DFT results

GdYBr₆ (gadolinium yttrium bromide) in #5; PBE+D3(BJ); hole mass (harmonic mean over directions) 1.010 m_e; largest spin moment on one atom 6.765 μB
InGaSSe in Cm; r2SCAN+D3(BJ); hole mass (harmonic mean over directions) 0.355 m_e
ordered Hf₀.₂₅Ti₀.₇₅O₂ in #121; DFT-PBEsol; hole mass (harmonic mean over directions) 1.366 m_e
CdPb₃O₄ (cadmium lead oxide) in #99, 2D sheet, 2-layer slab; r2SCAN+rVV10; hole mass (harmonic mean over directions) 0.655 m_e
Al₅GaP₂As₄ in #8; DFT-PBEsol; hole mass (harmonic mean over directions) 0.246 m_e; energy of mixing from Ga3PAs2 and Al3PAs2 in the Imm2 structure 3.795 meV/atom
InGaAl₂O₆ (indium gallium aluminum oxide) in #146; DFT-PBE (remark: doubtful); hole mass (harmonic mean over directions) 1.711 m_e
ordered In₀.₅Ga₀.₅Se in #164, 2D sheet, 3-layer slab; PBEsol+D3(BJ); hole mass (harmonic mean over directions) 1.560 m_e
ZrMo2O8 in P-3m1; r2SCAN+D3(BJ); hole mass (harmonic mean over directions) 2.854 m_e
KNaBiNbO6 in F-43m; PW91 (remark: doubtful); hole mass (harmonic mean over directions) 1.502 m_e
ordered W₀.₅Mo₀.₅O₃ in #26, 2D sheet, 1L; r2SCAN+rVV10; hole mass (harmonic mean over directions) 1.183 m_e
HgInGaTe₄ (mercury indium gallium telluride) in #82; DFT-PBEsol; hole mass (harmonic mean over directions) 0.127 m_e; shear modulus (Hill average) 15.80 GPa; Young's modulus (Hill average) 40.42 GPa; highest zone-centre vibration of the computed cell 210.9 cm⁻¹; energy of mixing from HgIn2Te4 and HgGa2Te4 in the I-42m structure -2.543 meV/atom; Poisson's ratio (Hill average) 0.279
Cu₃In₂AlO₆ (copper indium aluminum oxide) in #12; DFT-PBE (remark: doubtful); hole mass (harmonic mean over directions) 3.176 m_e